Calculated properties

| formula | system | method | remark | result |
|---|---|---|---|---|
| aqueous-phase scission of the aluminum–oxygen bond in Al(OH)F(H₂O)-OAl(OH)₂(H₂O) (a molecular model for Al₂O₃) by H₂O₂ (whose oxygen–oxygen bond stays intact) | 3 further explicit waters, etchant at 1 mol/L, a path on which the metal first binds the new group | PBE0-D3(BJ)/SMD//B3LYP-D4 | this method missed its lab check; the change with temperature is unreliable; the metal has fewer neighbors than in many solids, so may react far more easily than its film; the metal may hold too few waters; ωB97M-V's barriers on metals are below measured ones; forms with a further bridge, which can be much lower, were left out | log10 k (Eyring, per bond, k in s⁻¹, 80 °C, 1 M etchant) 6.0 |
| the aqueous cleavage of the Si-Si bond of SiH3-SiH3 (a cluster model of silicon) by HF2⁻ | no further explicit waters, etchant at 1 mol/L, associative path | r2SCAN-D4/SMD//B3LYP-D4 | this method missed its lab check; the change with temperature is unreliable; B3LYP-D4 and ωB97M-V disagree, so the saddle may be misplaced; with so few waters the barrier may be far off | log10 k (Eyring, per bond, k in s⁻¹, 80 °C, 1 M etchant) 1.4 |
| the aqueous cleavage of the Si-O bond of SiF3-OAl(OH)3⁻ (a cluster model of a silicate of Al) by HF2⁻ | 3 further explicit waters, etchant at 1 mol/L, associative path | LC-ωPBE-D3(BJ)/SMD//B3LYP-D4 | this method missed its lab check; the change with temperature is unreliable; continuum solvation is poor at so high a charge; another path, with a much lower barrier, may be taken instead; the metal has fewer neighbors than in many solids, so may react far more easily than its film; the metal may hold too few waters; forms with a further bridge, which can be much lower, were left out | log10 k (Eyring, per bond, k in s⁻¹, 80 °C, 1 M etchant) 4.9 |
| In–N bond cleavage in InCl₂(H₂O)-NHIn(OH)₂(H₂O) (a cluster model of InN) by HCl in aqueous solution | 3 further explicit waters, etchant at 1 mol/L, its parts already together, a path on which the metal first binds the new group | PBE0-D3(BJ)/SMD//B3LYP-D4 | this method missed its lab check; the change with temperature is unreliable; the metal has fewer neighbors than in many solids, so may react far more easily than its film; the metal may hold too few waters; ωB97M-V's barriers on metals are below measured ones; forms with a further bridge, which can be much lower, were left out | log10 of the per-bond transition state theory rate in s⁻¹ at 80 °C with 1 M preformed etchant complex 3.8 |
| neutral Si–N bond hydrolysis in Si(CH₃)₂(NH₂)–NHSiH₃ (SiCN cluster model) in water | 3 further explicit waters, in pure water, associative path | PBE0-D3(BJ)/SMD//B3LYP-D4 | this method missed its lab check; the change with temperature is unreliable; rough, as its top isn't a saddle; ωB97M-V's Si-N barriers are far below those from measured etch rates | lg(k/s⁻¹) per bond from Eyring theory in pure H2O at 80 °C -0.4; lg(k/s⁻¹) per bond from Eyring theory in pure H2O at 160 °C 0.4 |
| the aqueous cleavage of the Si-O bond of SiF3-OHf(OH)3 (a cluster model of a silicate of Hf) by HF | 3 further explicit waters, etchant at 1 mol/L, associative path | r2SCAN-D4/SMD//B3LYP-D4 | this method missed its lab check; the change with temperature is unreliable; the metal has fewer neighbors than in many solids, so may react far more easily than its film; the metal may hold too few waters; forms with a further bridge, which can be much lower, were left out | log10 k (Eyring, per bond, k in s⁻¹, 80 °C, 1 M etchant) 7.2 |
| Si–C bond cleavage in the SiC or SiCO cluster model SiF₃-CH₂Si(OH)₃ by HF in aqueous solution | 3 further explicit waters, etchant at 1 mol/L, associative path | LC-ωPBE-D3(BJ)/SMD//B3LYP-D4 | this method missed its lab check; the change with temperature is unreliable | log10 k (Eyring, per bond, k in s⁻¹, 80 °C, 1 M etchant) -8.7 |
| reaction of F⁻ and NH₄⁺ with GeH(OH)₂-GeH₃ in water breaking the Ge-Ge bond (cluster model of Ge) | 3 further explicit waters, etchant at 1 mol/L, its parts already together, direct path with no adduct | r2SCAN-D4/SMD//B3LYP-D4 | this method missed its lab check; the change with temperature is unreliable; ωB97M-V's barriers for Ge and SiGe are far above those from measured etch rates | log10 of the per-bond transition state theory rate in s⁻¹ at 80 °C with 1 M preformed etchant complex -5.4 |
| the aqueous cleavage of the Si-Cl bond of Si(SiH3)3-Cl (a cluster model of silicon after a halogen's etch) by OH⁻ | 1 further explicit water, etchant at 1 mol/L, direct path with no adduct | PBE0-D3(BJ)/SMD//B3LYP-D4 | this method missed its lab check; the change with temperature is unreliable; rough, as its top isn't a saddle; with so few waters the barrier may be far off | log10 k (Eyring, per bond, k in s⁻¹, 80 °C, 1 M etchant) 6.7 |
| the aqueous cleavage of the Ge-Ge bond of GeH2(GeH3)-GeH3 (a cluster model of germanium) by OH⁻ | 2 further explicit waters, etchant at 1 mol/L, direct path with no adduct | LC-ωPBE-D3(BJ)/SMD//B3LYP-D4 | this method missed its lab check; the change with temperature is unreliable; ωB97M-V's barriers for Ge and SiGe are far above those from measured etch rates | log10 k (Eyring, per bond, k in s⁻¹, 80 °C, 1 M etchant) -3.7 |
| reaction of aqueous HF with SiH(SiH₃)₂-H (a cluster model of silicon) that breaks the Si-H bond | 1 further explicit water, etchant at 1 mol/L, direct path with no adduct | r2SCAN-D4/SMD//B3LYP-D4 | this method missed its lab check; the change with temperature is unreliable | log10 k (Eyring, per bond, k in s⁻¹, 80 °C, 1 M etchant) -7.9 |
| Ti–N bond-breaking step in wet etching of surface-oxidized titanium nitride by aqueous H₂O₂ (TiF₃-NH₂ cluster, no O–O scission) | 3 further explicit waters, etchant at 1 mol/L, a path on which the metal first binds the new group | PBE0-D3(BJ)/SMD//B3LYP-D4 | this method missed its lab check; the change with temperature is unreliable; the metal has fewer neighbors than in many solids, so may react far more easily than its film; the metal may hold too few waters; ωB97M-V's barriers on metals are below measured ones | log10 k (Eyring, per bond, k in s⁻¹, 80 °C, 1 M etchant) 6.8 |
| Si–O bond cleavage in Si(OH)F₂-OSiH₃ (a cluster model of SiO₂) by H₃PO₄ in aqueous solution | no further explicit waters, etchant at 1 mol/L, associative path | r2SCAN-D4/SMD//B3LYP-D4 | this method missed its lab check; the change with temperature is unreliable | log10 k (Eyring, per bond, k in s⁻¹, 80 °C, 1 M etchant) 3.8; log10 k (Eyring, per bond, k in s⁻¹, 160 °C, 1 M etchant) 3.8 |
| wet-etch step in which aqueous HF₂⁻ breaks the Ta-O bond of the Ta₂O₅ cluster model TaO(OH)₂-OTaO(OH)₂ | 1 further explicit water, etchant at 1 mol/L, a path on which the metal first binds the new group | r2SCAN-D4/SMD//B3LYP-D4 | this method missed its lab check; the change with temperature is unreliable; the metal has fewer neighbors than in many solids, so may react far more easily than its film; the metal may hold too few waters; with so few waters the barrier may be far off; ωB97M-V's barriers on metals are below measured ones; forms with a further bridge, which can be much lower, were left out | log10 k (Eyring, per bond, k in s⁻¹, 80 °C, 1 M etchant) 4.2 |
| neutral In–As bond hydrolysis in In(OH)₂(H₂O)–AsH₂ (InAs cluster model) in water | no further explicit waters, etchant at 1 mol/L, hydrolysis | PBE0-D3(BJ)/SMD//B3LYP-D4 | this method missed its lab check; the change with temperature is unreliable; the metal has fewer neighbors than in many solids, so may react far more easily than its film; the metal may hold too few waters; ωB97M-V's barriers on metals are below measured ones | lg(k/s⁻¹) per bond from Eyring theory in pure H2O at 80 °C -3.0; lg(k/s⁻¹) per bond from Eyring theory in pure H2O at 160 °C -1.1 |
| Si-N bond scission by aqueous H₃PO₄ in SiF₃-N(SiH₃)₂ (a model cluster for Si3N4) | 4 further explicit waters, etchant at 1 mol/L, associative path | LC-ωPBE-D3(BJ)/SMD//B3LYP-D4 | this method missed its lab check; the change with temperature is unreliable; ωB97M-V's Si-N barriers are far below those from measured etch rates | log10 k (Eyring, per bond, k in s⁻¹, 80 °C, 1 M etchant) 7.2; log10 k (Eyring, per bond, k in s⁻¹, 160 °C, 1 M etchant) 6.2 |
| the aqueous oxidation of the Si-Si bond of Si(SiH3)2F-SiH3 (a cluster model of silicon) by H2O2 with HCl | 3 further explicit waters, etchant at 1 mol/L, its parts already together, one-step oxidation | r2SCAN-D4/SMD//B3LYP-D4 | this method missed its lab check; the change with temperature is unreliable | log10 of the per-bond transition state theory rate in s⁻¹ at 80 °C with 1 M preformed etchant complex 0.9 |
| the aqueous cleavage of the Si-Ge bond of Si(GeH3)(OH)2-GeH3 (a cluster model of SiGe) by OH⁻ | 6 further explicit waters, etchant at 1 mol/L, associative path | ωB97M-V/C-PCM//B3LYP-D4 | this method missed its lab check; the change with temperature is unreliable; ωB97M-V's barriers for Ge and SiGe are far above those from measured etch rates | log10 k (Eyring, per bond, k in s⁻¹, 80 °C, 1 M etchant) 3.8 |
| H₂O₂-induced oxidation in water of the Si–Ge linkage in a Si(GeH₃)(OH)₂–GeH₃ cluster representing SiGe | 2 further explicit waters, etchant at 1 mol/L, multistep oxidation | PBE0-D3(BJ)/SMD//B3LYP-D4 | this method missed its lab check; the change with temperature is unreliable; a lower path may exist; ωB97M-V's barriers for Ge and SiGe are far above those from measured etch rates | log10 k (Eyring, per bond, k in s⁻¹, 80 °C, 1 M etchant) -3.6 |
| Si-Br bond cleavage in Si(SiH₃)₃-Br (cluster model of halogen-etched Si) by aqueous OH⁻ | 1 further explicit water, etchant at 1 mol/L, direct path with no adduct | DLPNO-CCSD(T)/CBS//B3LYP-D4 plus ωB97M-V/SMD solvation | this method missed its lab check; the change with temperature is unreliable; rough, as its top isn't a saddle; with so few waters the barrier may be far off | log10 k (Eyring, per bond, k in s⁻¹, 80 °C, 1 M etchant) 6.9 |
| Ge-Ge bond oxidation by ClO⁻ in water (Ge cluster model GeH(GeH₃)₂-GeH₃) | 3 further explicit waters, etchant at 1 mol/L, one-step oxidation | PBE0-D3(BJ)/SMD//B3LYP-D4 | this method missed its lab check; the change with temperature is unreliable; only the oxidant's O transfer was searched, and its Cl transfer may be much faster; ωB97M-V's barriers for Ge and SiGe are far above those from measured etch rates | log10 k (Eyring, per bond, k in s⁻¹, 80 °C, 1 M etchant) -5.0 |
| Si-Si cleavage reaction between F⁻(aq) and the SiH₂F-SiH₃ cluster model of silicon | 3 further explicit waters, etchant at 1 mol/L, associative path | DLPNO-CCSD(T)/CBS//B3LYP-D4 plus ωB97M-V/SMD solvation | this method missed its lab check; rough, as its top isn't a saddle | log10 k (Eyring, per bond, k in s⁻¹, 25 °C, 1 M etchant) 1.7 |
| wet-etch step in which aqueous OH⁻ breaks the Zr-O bond of the ZrO₂ cluster model Zr(OH)₃-OZr(OH)₃ | 3 further explicit waters, etchant at 1 mol/L, hydrolysis | ωB97M-V/C-PCM//B3LYP-D4 | this method missed its lab check; the change with temperature is unreliable; the metal has fewer neighbors than in many solids, so may react far more easily than its film; the metal may hold too few waters; ωB97M-V's barriers on metals are below measured ones; forms with a further bridge, which can be much lower, were left out | log10 k (Eyring, per bond, k in s⁻¹, 80 °C, 1 M etchant) 5.4 |
| neutral Ga–As bond hydrolysis in GaCl₂(H₂O)–AsH₂ (GaAs cluster model) in water | 3 further explicit waters, in pure water, hydrolysis | PBE0-D3(BJ)/SMD//B3LYP-D4 | this method missed its lab check; the metal has fewer neighbors than in many solids, so may react far more easily than its film; the metal may hold too few waters; ωB97M-V's barriers on metals are below measured ones | lg(k/s⁻¹) per bond from Eyring theory in pure H2O at 25 °C 2.6 |
| aqueous cleavage of the Sn-O bond of Sn(OH)₃-OIn(OH)₂(H₂O) (a cluster model of an oxide of In, Ga, Zn or Sn, such as IGZO or ITO) by H₃PO₄ | 3 further explicit waters, etchant at 1 mol/L, a path on which the metal first binds the new group | LC-ωPBE-D3(BJ)/SMD//B3LYP-D4 | this method missed its lab check; the change with temperature is unreliable; the metal has fewer neighbors than in many solids, so may react far more easily than its film; the metal may hold too few waters; ωB97M-V's barriers on metals are below measured ones; forms with a further bridge, which can be much lower, were left out | log10 k (Eyring, per bond, k in s⁻¹, 80 °C, 1 M etchant) 3.5; log10 k (Eyring, per bond, k in s⁻¹, 160 °C, 1 M etchant) 5.1 |
| aqueous cleavage of the Si-C bond of SiF₃-C₂H₅ (a cluster model of a low-k film, as made or after a plasma) by water | 3 further explicit waters, in pure water, associative path | ωB97M-V/C-PCM//B3LYP-D4 | this method missed its lab check; the change with temperature is unreliable | lg(k/s⁻¹) per bond from Eyring theory in pure H2O at 80 °C -11.7; lg(k/s⁻¹) per bond from Eyring theory in pure H2O at 160 °C -8.7 |
| HF-assisted oxidation by H₂O₂ in water of the Ge-Si bond in a GeH(OH)₂-SiH₃ cluster representing SiGe | 3 further explicit waters, etchant at 1 mol/L, its parts already together, multistep oxidation | r2SCAN-D4/SMD//B3LYP-D4 | this method missed its lab check; the change with temperature is unreliable; B3LYP-D4 and ωB97M-V disagree, so the saddle may be misplaced; ωB97M-V's barriers for Ge and SiGe are far above those from measured etch rates | log10 of the per-bond transition state theory rate in s⁻¹ at 80 °C with 1 M preformed etchant complex 4.7 |
| wet-etch step in which aqueous HF₂⁻ breaks the Mo-O bond of the MoO₃ cluster model MoO₂(OH)-OMoO₂OH | 4 further explicit waters, etchant at 1 mol/L, a path on which the metal first binds the new group | PBE0-D3(BJ)/SMD//B3LYP-D4 | this method missed its lab check; the change with temperature is unreliable; the metal has fewer neighbors than in many solids, so may react far more easily than its film; the metal may hold too few waters; ωB97M-V's barriers on metals are below measured ones; forms with a further bridge, which can be much lower, were left out | log10 k (Eyring, per bond, k in s⁻¹, 80 °C, 1 M etchant) 8.6 |
| wet-etch step in which aqueous OH⁻ breaks the Sc-O bond of the Sc₂O₃ cluster model ScF₂(H₂O)-OSc(OH)₂(H₂O) | 3 further explicit waters, etchant at 1 mol/L, hydrolysis | r2SCAN-D4/SMD//B3LYP-D4 | this method missed its lab check; the change with temperature is unreliable; the metal has fewer neighbors than in many solids, so may react far more easily than its film; the metal may hold too few waters; ωB97M-V's barriers on metals are below measured ones; forms with a further bridge, which can be much lower, were left out | log10 k (Eyring, per bond, k in s⁻¹, 80 °C, 1 M etchant) 7.8 |
| the aqueous cleavage of the Si-N bond of Si(NH2)F2-N(SiH3)2 (a cluster model of silicon nitride) by OH⁻ with N(CH3)4⁺ | 3 further explicit waters, etchant at 1 mol/L, its parts already together, associative path | ωB97M-V/C-PCM//B3LYP-D4 | this method missed its lab check; the change with temperature is unreliable; ωB97M-V's Si-N barriers are far below those from measured etch rates | log10 of the per-bond transition state theory rate in s⁻¹ at 80 °C with 1 M preformed etchant complex 1.5 |
| Ge wet-etch step modeled by Ge-Ge cleavage of the Ge(OH)₂F-GeH₃ cluster with HF in water | 3 further explicit waters, etchant at 1 mol/L, associative path | r2SCAN-D4/SMD//B3LYP-D4 | this method missed its lab check; the change with temperature is unreliable; ωB97M-V's barriers for Ge and SiGe are far above those from measured etch rates | log10 k (Eyring, per bond, k in s⁻¹, 80 °C, 1 M etchant) -12.7 |
| Hf–O bond cleavage of the Hf(OH)₃–OAl(OH)₂(H₂O) cluster (a doped/mixed HfO₂ model) by HF₂⁻ in water | 3 further explicit waters, etchant at 1 mol/L, a path on which the metal first binds the new group | PBE0-D3(BJ)/SMD//B3LYP-D4 | this method missed its lab check; the change with temperature is unreliable; the metal has fewer neighbors than in many solids, so may react far more easily than its film; the metal may hold too few waters; ωB97M-V's barriers on metals are below measured ones; forms with a further bridge, which can be much lower, were left out | log10 k (Eyring, per bond, k in s⁻¹, 80 °C, 1 M etchant) 6.4 |